Simulation summary

Within r2SCAN+D3(BJ)-ATM, Ba3CaSe4 in P4/mmm is found to have a formation energy of -2.33 eV per atom.

Within r2SCAN, Rh2GeSb in Pmc21 is found to have a formation energy of -0.55 eV per atom.

Within r2SCAN, Pb2Ge3Si3 in Pm, monoclinic is found to have a formation energy of 0.22 eV per atom.

Within r2SCAN+rVV10, Sn2S3Te in Pm, monoclinic (remark: doubtful: it includes the strain energy of another functional's geometry) is found to have a formation energy of -0.43 eV per atom.

InBiS3 in P21/m, monoclinic was studied in MACE-MPA-0 (machine-learned potential), where its formation energy equals -0.45 eV per atom.

Within LDA, Ba2MgSb2 in P-3m1 is found to have a formation energy of -0.71 eV per atom.

RuTiLiP in F-43m, cubic was studied in LDA, where its formation energy equals -0.74 eV per atom.

LiScSSe in R3m, rhombohedral was studied in r2SCAN-L, where its formation energy equals -1.81 eV per atom.

Within PBEsol, K4Au4Se3S in Pm is found to have a formation energy of -0.68 eV per atom.

Within HSE06, Ba4N2FBr in R-3m, rhombohedral is found to have a formation energy of -1.54 eV per atom.

Within rev-vdW-DF2, TiZrZn2 in P4mm, tetragonal is found to have a formation energy of -0.15 eV per atom.

Ta2Nb3W in Cmmm was studied in r2SCAN, where its formation energy equals -0.02 eV per atom.